Computed values

With r2SCANh, we obtain for monoclinic Y<sub>2</sub>ZnHfO<sub>6</sub> (space group #12) a calculated smallest direct gap of 5.414 eV.
With evGW0@PBEsol, we obtain for Cs2Hg2Se3 (space group C2/m) a calculated smallest direct gap of 1.141 eV.
With evGW0@r2SCAN, we obtain for rhombohedral MgTiCl<sub>6</sub> (space group #148) a calculated smallest direct gap of 4.607 eV.
Calculations on tetragonal Zr<sub>2</sub>N<sub>2</sub>O (space group #139) ((100) plane strained biaxially by +1%) with DSH yield a calculated smallest direct gap of 3.668 eV.
With DFT (PBEsol), we obtain for monoclinic Cs<sub>2</sub>InSb (space group #11) ([010] axis strained by +1%, remaining dimensions unchanged) a calculated smallest direct gap of 0.289 eV.
Calculations on Zn4SbP3Br4 (space group Cm) (on the lattice of Zn4SbP3I4) with r2SCAN+D3(BJ) (remark: doubtful: the gap is so narrow that the bands may be crossed or inverted) yield a calculated smallest direct gap of 0.144 eV.
Calculations on Ag3AsO3 (space group R3c) with DFT-LDA yield a calculated smallest direct gap of 2.144 eV.
Calculations on monoclinic CdSbS<sub>2</sub>Cl (space group #12) with r2SCAN+D3(BJ)-ATM yield a calculated smallest direct gap of 1.954 eV.